crystal; space group; system; method; remark; result
Sc3Pt2Ag3; #157; N_{i}⁰, 24-atom cell; PBEsol; -; density of states N(E) averaged over approximately EF ± 0.4 eV 0.511 states/eV per atom
Ta4CuTe4Se4; #119; Va_{Te}⁰, 26-atom cell; BEEF-vdW; doubtful: the average over energy may be far from the value at the Fermi level itself, and can even change the other way; density of states N(E) averaged over approximately EF ± 0.4 eV 0.472 states/eV per atom
MoAl5; #167; Fe_{Al} (next to 9 Al and 3 Mo), 10% Fe; PBEsol; -; "density of states N(E) averaged over approximately EF ± 0.4 eV 0.516 states/eV per atom; spin polarization near the Fermi level -9.14 %; total spin moment ms of the cell 1.685 μ_B; maximum atom-resolved spin moment 1.554 μ_B"
CoCuAl4; #156; Va_{Al}⁰ (next to 12 Al), 24-atom cell; HSE12; -; "density of states N(E) averaged over approximately EF ± 0.4 eV 0.267 states/eV per atom; spin polarization near the Fermi level -1.02 %; maximum atom-resolved spin moment 1.891 μ_B"
ScIr6Si4; #187; Bi_{Si} (6-fold site), 1 in 12; vdW-DF-C09; -; density of states N(E) averaged over approximately EF ± 0.4 eV 0.376 states/eV per atom
ordered Ta0.375Nb0.625P; #8; Bi_{P} (site 4 of 8), 1 in 16; PBEsol; -; density of states N(E) averaged over approximately EF ± 0.4 eV 0.240 states/eV per atom
Ta2W2MoS10; Cm; -; r²SCAN+SOC; -; density of states N(E) averaged over approximately EF ± 0.4 eV 0.215 states/eV per atom
LaTa6Sn6; #191; -; HSE12; -; density of states N(E) averaged over approximately EF ± 0.4 eV 0.228 states/eV per atom
Pt3B; #182; O_{B}, 1 in 6; PBEsol; -; density of states N(E) averaged over approximately EF ± 0.4 eV 0.585 states/eV per atom
Mg4CoIr3Sn4; #121; -; PBEsol; -; "density of states N(E) averaged over approximately EF ± 0.4 eV 0.468 states/eV per atom; isotropic shear modulus μ (Hill approximation) 32.01 GPa; Hill-averaged Young's modulus 86.00 GPa; max. Γ phonon freq. (computed cell) 278.7 cm⁻¹; mixing energy relative to MgCoSn and MgIrSn in the P4/nmm structure 3.610 meV per atom; Hill-averaged Poisson ratio 0.343"
ordered Ge3.5Si2.5C; #160; Sn_{Ge} (site 7 of 7), 1 in 21; GAM; -; density of states N(E) averaged over approximately EF ± 0.4 eV 0.076 states/eV per atom
Ca2IrRh3; R-3m; Mn substituting for Ir, 1 in 4; r²SCAN+rVV10; -; "density of states N(E) averaged over approximately EF ± 0.4 eV 0.815 states/eV per atom; spin polarization near the Fermi level -4.17 %; total spin moment ms of the cell 5.451 μ_B; maximum atom-resolved spin moment 3.935 μ_B"